First-principles data

1. AlW5 (space group C2/m): HSE12s near-Fermi-level density of states (DOS, window half-width ≈ 0.2 eV) 0.438 states/eV per atom
2. wurtzite-derived Mg$_2$PN$_3$, -0.75% uniaxial strain along [001]: r2SCAN calculated minimum direct energy gap 5.054 eV